DFT results

formula	space group	case	theory	work function φ [eV]
V₆Mo₂Mn(0 1 0) surface	C2/m	8.5 Å thick	HSE06	4.97
NbMoSe₄	C2/m	2D form, thickness 1 layer	mBEEF	5.82
Sr₂InSn(1 0 0) surface	P2₁/m	6.2 Å thick	GGA-PBEsol	3.09
OsO₂Cl₂	-	2D form	r²SCAN	7.28